First-principles data

ordered Ga0.25In0.75Sb0.25P0.5As0.25 in Cm by vdW-DF (remark: doubtful: it includes the strain energy of another functional's geometry) -> mixing energy relative to GaIn3P3As and GaIn3Sb3As in the Pm structure 29.02 meV atom⁻¹